MoAl3 [Immm, No. 71] by r2SCAN => G 97.1 GPa, elastic modulus 239 GPa